Computed values

Compound; Space group; System; Theory; Remark; Result
AgSO3F; P21; interstitial F; HSE; further charges may be stable; "acceptor ionization energy (0/-) 1.08 eV; Ec − ε(0/-) 3.31 eV"
CaB5O8(OH)·H2O; P21/c; Li at the Ca position (Li_Ca); HSE; further charges may be stable; "acceptor ionization energy (0/-) 0.63 eV; Ec − ε(0/-) 6.69 eV"
Mg4TeSe2S; P-4m2; F on Se's site; r2SCAN+rVV10 with HSE06 band edges; further charges may be stable; "ε(+/-) − Ev 2.02 eV; Ec − ε(+/-) 0.85 eV"
Zn3Ag2F8; C2/m; O at the F position (O_F), site multiplicity 4, Wyckoff letter i, coordinates 0.1, 0, 0.67; HSE; further charges may be stable; "acceptor ionization energy (0/-) 1.38 eV; Ec − ε(0/-) 2.21 eV"